Calculated properties

We ran r²SCAN on InGaAl2S6 (space group C2/c) and found that its elastic constant C44 is 15.7 GPa, its elastic constant C55 is 27.7 GPa, its elastic constant C66 is 21.3 GPa, its elastic constant C15 is 11.7 GPa, its elastic constant C25 is 4.5 GPa and its elastic constant C35 is -6.0 GPa.
We ran r2SCAN+rVV10 on NbW3S8 (space group Pmm2) and found that its unscreened free-electron (Drude) plasma energy is 1.72 eV, its minimum Drude plasma frequency over polarization directions is 1.02 eV, its lowest bulk plasmon energy is 22.50 eV, its onset of interband transitions is 0.36 eV, its solar absorptance α_s (opaque) is 69 % and its visible light transmission (VLT) through a 10 nm film is 53 %.
When C6H22BiCl6N3O (space group P-1) is calculated with r2SCAN+rVV10, the energy above the convex hull is 52 meV per atom, the cohesive energy (E_coh) is 3.76 eV atom⁻¹, the density is 2.25 g/cm3 and the spin-orbit-corrected formation energy per atom is -0.537 eV atom⁻¹.
We ran r²SCAN on BaWN3 (space group P2) and found that its density of states effective mass for electrons is 0.92 mₑ, its electron effective density of states (Nc) at 300 K is 2.2e+19 cm^-3, its gap to the next-higher conduction band is 1.15 eV, its valence-band hole effective mass is 2.2 mₑ, its valence-band density-of-states effective mass is 3.1 mₑ and its N_v at 300 K is 1.4e+20 cm^-3.
We ran r²SCAN on Hf3Mn2Fe (space group P4/mmm) and found that its maximum spin moment within an atomic sphere is 2.95 μ_B.
When Ni7SiAs2P2 (space group I4/mmm) is calculated with r²SCAN, the (ρλ)_max (worst transport axis) is 156 ×10⁻¹⁶ Ω m².
We ran r2SCAN + SOC on C11H8N2 (space group Fdd2) and found that its band gap E_g including spin-orbit coupling (r2SCAN) is 3.10 eV.
When Ca3NiGa3Ge2 (space group P-62m) is calculated with r²SCAN, the plasma frequency is 3.39 eV, the root-mean-square Fermi velocity is 5.67 ×10⁵ m/s, the product of resistivity and mean free path is 26.0 ×10⁻¹⁶ Ω m², the minimum plasma frequency is 2.92 eV, the maximum plasma frequency is 3.61 eV and the product of resistivity and electron mean free path along the most favourable axis is 24.2 ×10⁻¹⁶ Ω m².